Calculations on Al3BP3Sb in No. 25 with r2SCAN+D3(BJ) yield a theoretical band gap of 0.0 eV.